[PET-OMAD-S+D3(BJ) (machine-learned potential)] WMoS2Se2 (space group P-6m2), -1.5% (0001) biaxial strain: volume = 17.2 Å³/atom
[DFT-PBEsol] 15R-ZnS (space group R3m), under uniaxial strain of -2.4% in the [11-20] direction: lattice constant a = 3.792 Å, lattice constant c = 46.68 Å, density = 4.248 g/cm³, mean distance to the nearest neighbour = 2.309 Å, shortest distance from S to its first shell of neighbours = 2.309 Å, longest distance from S to its first shell of neighbours = 2.321 Å [expt.: unstrained ZnS (15R, R3m): a = 3.82, c = 46.8 Å (hexagonal axes); unstrained ZnS (wurtzite 2H, P63mc): density 4.09 g/cm³ (X-ray density)]